the gas-phase ion-pair formation e⁻ + PhPO3H2 → Ph⁺ + PO(OH)2⁻ + e⁻ (parent molecule: phenylphosphonic acid) was studied in PBE0-D3(BJ)//ωB97X-D3(BJ) (remark: not checked against measurements), where its thermochemical threshold energy at 0 K equals 10.25 eV. an unsupported 6-cation-layer (100) slab cleaved from ferroelectric o-Hf0.5Zr0.5O2 (Pca21) (polar c axis, alternating Hf and Zr planes, 1×2 supercell, clean surfaces) was studied in PBEsol on r2SCAN+rVV10 geometries (remark: not checked against measurements), where its surface energy (mean of both faces) equals 1.54 J/m², its energy relative to the bulk monoclinic (P21/c) phase equals 464.8 meV per cation, its energy of the crystal that it was cut from relative to the bulk monoclinic (P21/c) phase equals 55.2 meV per cation and its vacuum level at the polarization's positive face minus that at its negative face equals -0.18 eV. perovskite SrTiO3 with 1 Zr for Ti in 4 formula units ((001) film clamped to the lattice of SrRuO3, space group P1, pseudocubic axes a ≤ b, single domain at 0 K and fixed strain) was studied in PBEsol (remark: the same calculation in r2SCAN+rVV10 missed its lab check; functionals give different space groups; for one orientation of the dopants; the cell is polar, so this may be a frozen ferroelectric's response; omits the quantum motion that keeps real SrTiO3 non-polar), where its permittivity between fields of ±1 MV/cm (normal to the film) equals 46.3, its polarization induced by 1 MV/cm (normal to the film, in the stiffer sense) equals 3.97 μC/cm² and its energy density stored at 1 MV/cm (normal to the film, in the stiffer sense) equals 2.00 J/cm³. Within r2SCAN+rVV10, a single Cu adatom on α-cristobalite SiO2(101) with 4.9 F per nm² (unreacted with the surface) (remark: this method missed its lab check) is found to have a binding energy against the free atom (positive if bound) of 0.23 eV. Within ωB97X-D3(BJ), gaseous HfCl4(NCMe) (name: (acetonitrile)tetrachlorohafnium) is found to have a shortest Hf-Cl distance (center to ligand) of 2.339 Å, a longest Hf-Cl distance (center to ligand) of 2.350 Å, a Hf-N distance of 2.381 Å, a smallest Cl-Hf-Cl angle of 98 degrees, a largest Cl-Hf-Cl angle of 118 degrees and a smallest Cl-Hf-N angle of 82 degrees. gaseous In(OMe) (name: methoxoindium) was studied in PBE0-D3(BJ)//ωB97X-D3(BJ) (remark: not checked against measurements; more diffuse functions might bind the anion more), where its adiabatic electron affinity equals 0.22 eV and its anion vertical detachment energy equals 0.27 eV. Within r2SCAN+rVV10, the reaction La-O + H2O → La-OH + H-O of one molecule with one La-O bond in amorphous La2Si2O7 (at one 2.64 Å bond picked as typical, with the attacked La bonded to 8 O, and the leaving O to 1 Si and 3 La at angles of 94°, 98° and 113° to the bond, with the molecule beside it, before it reacts) (remark: a learned potential made the glass; other bonds change too) is found to have a Bader charge of the attacked La of 2.23 e, a Bader charge of the leaving O of -1.55 e, a Bader charge of the molecule's O of -1.35 e and a Bader charge of the transferred H of 0.64 e. Within LDA, wurtzite ZnO with Cd on 4.17% of the cation sites (stress-free, one quasi-random Zn46Cd2O48 cell) (remark: not checked against measurements) is found to have a longitudinal sound speed along c at open circuit of 6.46 km/s.